At the transition-state theory on r2SCAN+rVV10 level, tris(tert-butoxy)(hydroxy)silane adsorbed on a full inhibitor layer of aniline (bound by aniline → C6H6N* + ½ H2; 2.7 per nm²), less one molecule per cell, on bare W(110) (1.48 nm² cell) (remark: not checked against measurements; with estimated vibrations) shows an Arrhenius E_des for intact molecular desorption at 250 °C of 1.46 eV, a log10 of the desorption prefactor of the molecularly adsorbed species in s⁻¹ at 250 °C of 19.7, a base-10 logarithm of the rate constant for desorption of the intact molecule in s⁻¹ at 150 °C of 2.2, a base-10 logarithm of the rate constant for desorption of the intact molecule in s⁻¹ at 250 °C of 5.6 and a base-10 logarithm of the rate constant for desorption of the intact molecule in s⁻¹ at 350 °C of 7.8.

At the rev-vdW-DF2//r2SCAN+rVV10 level, the reaction Ru(tmm)(CO)3 → Ru(tmm)(CO)2* + CO* (Ru(tmm)(CO)3 = tricarbonyl(trimethylenemethane)ruthenium) at a full inhibitor layer of (dimethylamino)trimethylsilane (bound by SiMe3(NMe2) → SiC3H9* + C2H6N*; 1.1 per nm²) on O-precovered Ru(0001) (θ = 0.25 ML, hcp hollows, 2×2 structure) (1.76 nm² surface unit cell) (remark: not checked against measurements; the inhibitors move aside, over an unknown barrier) shows an adsorbed-product state energy with respect to the isolated reactants of -1.56 eV.

According to transition-state theory on r2SCAN+rVV10, the reaction SiMe2(C2H4CF3)(NMe2) → C7H15F3NSi* + H* (by C-H scission, on the surface's metal atoms; SiMe2(C2H4CF3)(NMe2) = (dimethylamino)dimethyl(3,3,3-trifluoropropyl)silane) on clean TiN (100) facet (surface cell area 1.16 nm², p = 10 Pa) (remark: this method missed its lab check on sticking probabilities) has an Arrhenius activation energy at 250 °C, relative to the adsorbed state of 1.35 eV, a log10 of the prefactor of the reaction from the adsorbed state in s⁻¹ at 250 °C of 12.2, a lg(k/s⁻¹) for the reaction starting from the adsorbed state, 250 °C of -0.8, a log kb (base 10, backward reaction, s⁻¹) at 250 °C of 0.3 and a log10 of the reactive uptake coefficient at 250 °C of -8.4.

At the transition-state theory on r2SCAN+rVV10 level, HfCl4 adsorbed on a full inhibitor layer of 1-hexene (bound by BuCHCH2 → C6H11* + ½ H2; 2.7 per nm²), less one molecule per cell, on bare (111) face of copper (1.48 nm² surface unit cell) (remark: not checked against measurements; the inhibitors move aside, over an unknown barrier; with estimated vibrations) shows an Arrhenius E_des for intact molecular desorption at 250 °C of 1.53 eV, a log10 of the desorption prefactor of the molecularly adsorbed species in s⁻¹ at 250 °C of 16.8, a base-10 logarithm of the rate constant for desorption of the intact molecule in s⁻¹ at 150 °C of -1.4, a base-10 logarithm of the rate constant for desorption of the intact molecule in s⁻¹ at 250 °C of 2.1 and a base-10 logarithm of the rate constant for desorption of the intact molecule in s⁻¹ at 350 °C of 4.4.